DFT results

Compound, Symmetry, Case, Functional, Remark, Result
Ru, P63/mmc, "W-C pair (W on Ru's site and interstitial C), 96-site supercell, 4.54 Å apart, sharing 1 host neighbour, C beside 6 Ru", PBEsol on rescaled r2SCAN geometries, not checked against measurements; may not be converged with the k-mesh, binding energy of the complex (positive if association is favoured) 0.003 eV
molybdenum (Mo), Im-3m, "substitutional Cu-P pair (both on Mo sites), 108-site supercell", PBEsol on rescaled r2SCAN geometries, the same calculation in r2SCAN missed its lab check on indium's pairs in Cu and Ag, E_b of the most stable configuration found (E_b > 0 for attraction) 0.157 eV
aluminium (Al), Fm-3m, "complex formed by two interstitial hydrogen atoms, 108-site supercell, 3.61 Å apart, sharing 1 host neighbour, each H beside 4 Al", RPBE on rescaled r2SCAN geometries, not checked against measurements, binding energy of the complex (positive if association is favoured) -0.021 eV